formula	case	method	remark	result
amorphous HfO2 with 6.7 OH per nm²	methylsilane adsorbed, 1.19 nm² cell	ωB97M-V//r²SCAN+rVV10	not checked against measurements; one patch of a glass that a learned potential made	non-dissociative adsorption energy (negative if bound) -0.66 eV
a-SiO2 with 4.1 OH/nm²	etch step (*O)2SiF2 + HF(g) + HF(g) → (*O)SiF3 + *OH + HF(g) (HF breaking the Si-O back bond, with a second HF as the proton's relay; once the site has reacted with 1 HF), Si site with initial d(Si–F) = 1.57, 1.58 Å and d(Si–O) = 1.59, 1.61 Å, 1.45 nm² supercell	transition-state theory on rev-vdW-DF2//r²SCAN+rVV10	r2SCAN+rVV10 missed its lab check on barriers; one patch of a glass that a learned potential made; one site of one small amorphous model; the surface is metastable, as it has a lower form	log10 of the kinetic constant in s⁻¹ for the adsorbed molecule passing over the barrier at 25 °C -8.0; log10 of the kinetic constant in s⁻¹ for the adsorbed molecule passing over the barrier at 250 °C 0.2; log10 of the kinetic constant in s⁻¹ for the adsorbed molecule passing over the barrier at 600 °C 4.5
gaseous RuOCl3⁻	singlet, anion of: trichlorooxoruthenium	B2GP-PLYP-D3(BJ)//ωB97X-D3(BJ)	-	ΔE_elec(triplet − singlet) 0.53 eV
reaction Ir(CH2CHCH2)(CO)3(g) + 2 Al(CH3)2Cl(g) → IrAl(s) + Al(CH3)Cl2(g) + CH3CHCH2(g) + 3/2 C2H2(g) + 3 CO(g) + 5/2 H2(g)	-	CCSD(T) with measured sublimation enthalpies and rev-vdW-DF2's formation energy of the solid	-	ΔH(298 K) of reaction 3.26 eV
amorphous multicomponent oxide with In, Ga and Zn cations in a mole ratio of 2:1:1	In atom (bonded to 5 O at 2.03 to 2.22 Å), defect-free quenched configuration #3	LAK on r²SCAN geometries	such values missed their lab check, which had only other elements; a learned potential made the glass	nuclear quadrupole interaction constant C_Q(¹¹⁵In) 237 MHz
otherwise H-saturated Si(110) surface	cell's unreacted Ge-H bonds (1, held in place) around the step SiH2Cl* → SiH* + HCl(g) (at two bonded surface atoms (Ge-SiH2Cl and Ge-H)), simulation cell of 1.3 nm²	PBEsol Born charges	not checked against measurements; rough, from few k-points	combined infrared band strength of their stretches prior to the step, for polarisation normal to the surface 9 km/mol
amorphous Si2N2O with surface NH2 (1.7 nm⁻²), OH (3.4 nm⁻²) and NH (3.4 nm⁻²)	band of the bend of OH bonded to Si (the highest in wavenumber of 3 such; 2 modes per cell), simulation cell of 1.2 nm²	PBEsol	not checked against measurements; one small patch, and a learned potential made the glass	integrated IR absorption intensity per cell, polarised along the surface normal 130 km/mol
tetragonal PbTiO3 with Na replacing Pb at the 180° domain wall on (100)	biaxially clamped to SrTiO3 along a and b, defect charge state -1, located at (0, 0, 0) of the paraelectric parent cell, periodic wall area 65 Å² per defect, wall moved without bending	r²SCAN+rVV10	not checked against measurements; uncorrected for its images' field, which can attract the wall	Ea for the wall step through the defect, easier direction 0.267 eV; energy barrier for the domain wall to step through the defect in the harder direction 0.361 eV; overall DW propagation barrier across the defect site (easier direction) 0.422 eV; overall energy barrier for the domain wall to pass the defect, harder direction 0.423 eV
loss of one H atom from adsorbed CH2CHC(CCH)CHC to the Ru(10-15) surface, leaving CHCHC(CCH)CHC* and H*	-	harmonic transition-state theory on rev-vdW-DF2	this method missed its lab check on barriers	log10(kf/s⁻¹) at 200 °C 8.0; log10(kf/s⁻¹) at 300 °C 8.9; log10(kf/s⁻¹) at 400 °C 9.5; log10(k_rev/s⁻¹) at 300 °C, per site at unit coverages 7.5
Ga dangling bond (backed by three N) with added H near the interface of SiO2 on the polar faces of Al0.25Ga0.75N	cation-polar (0001) Al0.25Ga0.75N/SiO2 interface #1, site 0.5 Å into Al0.25Ga0.75N	r²SCAN	one site in one model; a lower structure may be missing; not checked against measurements	E_bind of H (isolated-atom reference, positive = stable against loss of the atom), same charge 0 with and without the atom 3.35 eV; H binding energy relative to the gas-phase atom (positive when bound, EF midway between the VBM and CBM of Al0.25Ga0.75N) 2.35 eV; H binding energy relative to the gas-phase atom (positive when bound, electron chemical potential at the Al0.25Ga0.75N CBM) 3.35 eV
zincite (zinc(II) oxide)	As replacing Zn, defect charge +3, concentration 1e20 cm⁻³, carrier-phonon scattering not included	PBEsol (partly with r²SCAN force constants) + T-matrix and Boltzmann transport	the same calculation in r2SCAN missed its lab check on dopants that give free carriers	mean phonon-defect scattering rate τ⁻¹ at 1.5 THz from the mass perturbation VM alone 0.024 ns⁻¹; mean phonon-defect scattering rate τ⁻¹ at 2 THz from the mass perturbation VM alone 0.10 ns⁻¹; mean phonon-defect scattering rate τ⁻¹ at 3 THz from the mass perturbation VM alone 1.3 ns⁻¹; mean phonon-defect scattering rate τ⁻¹ at 4 THz from the mass perturbation VM alone 1.4 ns⁻¹
Ca + Hg system (two neutral atoms in free space)	lowest-energy state found, with respect to the isolated atoms	scalar-relativistic Hartree-Fock	not checked against measurements	interaction energy at a separation of 2.2 Å 3.663 eV; interaction energy at a separation of 2.4 Å 2.246 eV; interaction energy at a separation of 2.6 Å 1.476 eV; interaction energy at a separation of 2.8 Å 0.896 eV; interaction energy at a separation of 3 Å 0.558 eV; interaction energy at a separation of 3.25 Å 0.334 eV
free-standing brookite TiO2(100) slab with 6 cation layers	indexing cell 9.2 Å × 5.4 Å × 5.1 Å, NH3 uptake of 1 per 28 Å² per side	one-shot HSE06 on r²SCAN+rVV10 orbitals and geometries	not checked against measurements; these methods wrongly put other TiO2 phases below rutile	E − E(bulk P42/mnm rutile + free NH3) at 0 K 38.4 meV per cation; ΔE_bulk of the parent crystal vs. rutile (P42/mnm) -42.7 meV per cation
Ge(100)-(2×1) with one SH and one H on each dimer (SH all on the same side of the row) and adsorbed HF	0.78 intact molecules per nm²	HSE06-D3//r²SCAN+rVV10	not checked against measurements	adsorption energy E_ads (negative = exothermic) -0.46 eV
gas-phase reaction Si(allyl)Me3 → SiMe3 + allyl	-	a collision-limit estimate on PBE0-D3(BJ)	not checked against measurements	maximum possible log10 k∞ at 200 °C, k∞ in s⁻¹ -14.5; maximum possible log10 k∞ at 300 °C, k∞ in s⁻¹ -8.7; maximum possible log10 k∞ at 400 °C, k∞ in s⁻¹ -4.6
reaction HF + As(OH)2(OAs(OH)2) → AsF(OH)2 + As(OH)3 in aqueous solution	purely implicit solvation in pure water, undissociated molecules at 1 M	ωB97M-V/SMD//B3LYP-D4	checked against only a few measurements; the continuum hydrates HF too weakly	G(products) − G(reactants) at 25 °C -40.6 kJ/mol; electronic reaction energy -20.7 kJ/mol
gaseous SiH2ClI⁺	doublet, cation of: chloroiodosilane	ωB97X-D3(BJ)	-	energy of zero-point vibrations 0.530 eV; lowest harmonic vibrational wavenumber 60 cm-1; highest harmonic frequency ω_max 2376 cm-1
amorphous In-Zn oxide (In:Zn = 1:5)	O atom (bonded to 3 In and 1 Zn; 2.95 Å from the defect) at interstitial H (charge -1; as a hydroxyl; nearest metals Zn at 2.4 Å, Zn at 2.5 Å, Zn at 2.5 Å, Zn at 2.5 Å and Zn at 2.6 Å)	HSE06 on r²SCAN geometries	such values missed their lab check; a learned potential made the glass; it may ionize in a larger cell; metals trap two of the electrons, and in HSE06 such forms are almost never as stable as charge +1	¹⁷O quadrupole coupling constant (C_Q) 3.46 MHz
gas-phase reaction TaF4Br → TaF4 + Br	-	PBE0-D3(BJ)	-	DH_298 (bond dissociation enthalpy) 341.3 kJ/mol; reaction entropy ΔSr (298 K, 1 bar) 135 J/(mol K)
loss of one O atom from adsorbed MoO(CH2CHCH2) to the Mo(110) surface, leaving Mo(CH2CHCH2)* and O*	-	harmonic transition-state theory on rev-vdW-DF2	this method missed its lab check on barriers	log10(kf/s⁻¹) at 200 °C 4.3; log10(kf/s⁻¹) at 300 °C 5.9; log10(kf/s⁻¹) at 400 °C 7.0; log10(k_rev/s⁻¹) at 300 °C, per site at unit coverages 6.2
amorphous InGaZnO4 of low density (5.24 g/cm³)	O atom (bonded to 1 In, 1 Ga and 1 Zn; 3.92 Å from the defect) at interstitial H (charge +1; as a hydroxyl; nearest metals Zn at 2.4 Å, In at 2.5 Å, In at 2.7 Å, In at 2.7 Å and Zn at 3.6 Å)	r²SCAN	such values missed their lab check; a learned potential made the glass	¹⁷O quadrupole coupling constant (C_Q) 4.80 MHz; EFG asymmetry parameter η 0.80
reaction of SiH3-NHSiH3 (H-rich nitride or polysilazane model cluster) with liquid water to break the Si–N bond with the aid of H3PO4	associative attack at 1 molar etchant, with 3 more water molecules included explicitly	r²SCAN-D4/SMD//B3LYP-D4	this method missed its lab check; ωB97M-V's Si-N barriers are far below those from measured etch rates	overall free-energy barrier ΔG‡ (25 °C, largest climb from the reactants or any earlier minimum) 51.0 kJ/mol; log10 of the reaction rate per bond in 1/s from the Eyring equation at 25 °C with 1 M etchant 3.9
Al_Zr defect in an MIM stack of orthorhombic Hf0.5Zr0.5O2 between TiN(111) electrodes with an excess of 5.6 O/nm²	depth 3.1 Å in the orthorhombic Hf0.5Zr0.5O2 film, measured from the electrode's outer plane at interface 2, site with 6 O nearest neighbors, 6.3×10¹³ cm⁻²	r²SCAN	one site in one model; not checked against measurements	E_f at the electrode Fermi level, relative to fcc Al and hcp Zr 0.69 eV
gas-phase reaction e + GeHF2 → GeHF + F⁺ + 2e	-	ωB97M-V//ωB97X-D3(BJ)	not checked against measurements	thermochemical onset at 0 K 21.19 eV